DFT results

The band of the Si-Cl stretch of Cl bonded to Si (one mode per cell) at the reacting site after the step O-SiMe3* + SiH2Cl2 → O-SiH2Cl* + SiMe3Cl (earlier: SiMe3(NMe2) binds at O-H and loses NMe2 as HNMe2) on SiO2(101) (α-cristobalite, 4.9 single silanols/nm²) (cell covering 1.6 square nanometres) was studied in r2SCAN+rVV10 (remark: the product may have lower forms), where its average interatomic distance in the bonds that stretch equals 2.060 Å and its longitudinal Cartesian force constant between the bonded atoms equals 13.8 eV/Å². GaSb in F-43m (in shear on (001) along [110], other stresses relaxed) was studied in r²SCAN, where its true shear stress at a shear strain of 1.4% equals 0.61 GPa, its true shear stress at a shear strain of 3.5% equals 1.51 GPa, its true shear stress at a shear strain of 7% equals 2.98 GPa, its true shear stress at a shear strain of 10.5% equals 4.28 GPa, its true shear stress at a shear strain of 14% equals 5.37 GPa and its true shear stress at a shear strain of 17.5% equals 6.34 GPa. Within r²SCAN, an atom of silicon replacing ruthenium at the coincidence interface joining the (110) face of RuAl to the (0001) face of titanium (one solute atom per 1.26 nm², with Ti strained -2.2% and -4.2% to fit a 10:18 surface-cell match at 5.3° rotation) (remark: not checked against measurements; an idealized interface, with no sites tried inside the Ti) is found to have a ΔE_seg for the lowest-energy segregation site, bulk RuAl substitutional reference (negative = attractive) of 0.03 eV. Within harmonic transition-state theory on rev-vdW-DF2, the loss of one H atom from adsorbed CH3CHOH to the Ni(111) surface, leaving CH3CHO* and H* (remark: this method missed its lab check on barriers) is found to have a log10(k_f/s⁻¹) at 200 °C of 8.1, a log10(k_f/s⁻¹) at 300 °C of 9.0, a log10(k_f/s⁻¹) at 400 °C of 9.7 and a log10 of the reverse rate coefficient in s⁻¹ per surface site at 300 °C, for unit coverages of the reacting species of 3.9. Within PW6B95-D3(BJ)//ωB97X-D3(BJ), the reactant complex of the gas-phase abstraction Ru(EtCp)2 + F → Ru(cyclo[C(CH2CH2)CHCHCHCH])(EtCp) + HF (spin doublet) (remark: not checked against measurements) is found to have a relative enthalpy at 298 K (vs. separated reactants) of -173.6 kJ mol⁻¹. Within BEEF-vdW on rev-vdW-DF2 geometries, an ordered monolayer of the amine C18H39N (R-NH2 → RNH2*, R = octadecyl) on uncoated RuO2(110) substrate (5.1 molecules/nm², 2 per cell) (remark: not checked against measurements; r2SCAN+rVV10's magnetism here may be an artefact; without spin, though the layer may be magnetic) is found to have a per-molecule reaction energy ΔE_r (from the uncoated surface and gaseous reactant, ΔE_r < 0 favorable) of -2.00 eV. Within optB86b-vdW on r2SCAN geometries, rhenium diffusion via vacancies in Al3Ti in No. 139 (starting from an Re_Al–V_Al pair, whose minimum-energy arrangement puts Re on the Ti sublattice) (remark: not checked against measurements; the host rearranges differently round the pair and the lone vacancy) is found to have a solute–vacancy binding enthalpy at 0 K (positive when the pair is bound) of 0.77 eV. The ligand transfer F* + Al(C2H5)3 → C2H5* + AlF(C2H5)2, which hands C2H5 to a top Zr atom (originally bonded to 6 F) on β-ZrF4(100) slab (simulation cell with a 1.54 nm² cross-section parallel to the surface) was studied in r2SCAN+rVV10 (remark: this method missed its lab check on barriers; a higher saddle may lie on the way; a lower path may exist), where its energy barrier from the adsorbed state equals 0.07 eV, its apparent activation barrier relative to the separated reactants equals -0.98 eV and its reverse activation barrier relative to the adsorbed products equals 0.94 eV.